According to r²SCAN fit to orders, rutile-type PdF2 (transition: Néel) has a θCW (fit to energies of magnetic configurations) of -589 K, a magnon band width W_mag (fit to spin configurations) of 125 meV and a magnon velocity vm by energy-mapping analysis of 45.6 km/s.